Cu (Fm$\bar{3}$m), suspended (100)-oriented film, 0.72 nm in thickness,, 4 atomic planes, ordered array of 7.8 F adatoms per nm² on the upper surface, at 300 K, current flow in the [011] direction by RPBE on rescaled r2SCAN geometries (remark: not checked against measurements) => ballistic electrical conductance per unit transverse length 5.58 G₀/nm, Sharvin conductance per unit area 0.589 ×10¹⁵ S/m², Sharvin conductance per unit area relative to the bulk value 0.526, relative conductivity σ/σ$_{bulk}$ (constant-τ approximation, same τ for both) 0.368, G$_{bal}$/G$_{bal}$,clean along the same crystal direction 0.522
Cu2O(100) with 5.6 bridging OH per nm² (a model of copper's native oxide) versus amorphous SiO2 with 4.1 OH per nm², initial uptake of RuO4 with no inhibitor, precursor at 10 Pa by transition-state theory on rev-vdW-DF2//r2SCAN+rVV10 (no better than guessing on published processes) (remark: this method missed its lab check on sticking probabilities; first steps on ideal surfaces, not a film's selectivity; one patch of a glass that a learned potential made; the limits are for a further step that takes 1 s or no time; the slab has a lower form; this approach missed its lab check on selectivity; uptake on oxidised Cu may be too high) => lower-bound estimate of the decadic logarithm of the uptake-rate ratio of oxidised Cu to SiO$_2$ at 150 °C 12.2, lower-bound estimate of the decadic logarithm of the uptake-rate ratio of oxidised Cu to SiO$_2$ at 250 °C 3.5, lower-bound estimate of the decadic logarithm of the uptake-rate ratio of oxidised Cu to SiO$_2$ at 350 °C 0.8, upper bound on log10(r$_{ox}$-Cu/r_SiO$_2$) at 150 °C 24.7, upper bound on log10(r$_{ox}$-Cu/r_SiO$_2$) at 250 °C 23.1, upper bound on log10(r$_{ox}$-Cu/r_SiO$_2$) at 350 °C 21.9
O-site Cl dopant in a-InGaZnO$_4$ (270 K/ps quench), O site with bond lengths of 1.87, 1.98 Å (O–Zn) and 2.08, 2.22 Å (O–In) before defect formation, ε$_F$ at the CBM, μ = ½E(Cl$_2$) and ½E(O$_2$) by DD-PBE0 (remark: a learned potential made the glass; not checked against measurements; one site in one model; includes a lasting rearrangement of the glass) => formation energy in charge state +1 2.06 eV, formation energy in charge state -1 1.89 eV
amorphous 1:4:1 indium-gallium-zinc oxide, O atom (bonded to 2 In and 2 Ga at 1.89 to 2.25 Å), quenched structure 2, no defects by HSE06 on r2SCAN geometries (remark: such values missed their lab check; a learned potential made the glass) => ¹⁷O C_Q 1.70 MHz